Simulation summary

gas-phase dissociative electron attachment e⁻ + 4-FC6H4NH2 → C6H6N (SMILES Nc1cc[c]cc1) + F⁻, parent molecule: 4-fluoroaniline by r²SCAN-D4//ωB97X-D3(BJ) (remark: not checked against measurements) => thermochemical onset at 0 K 2.01 eV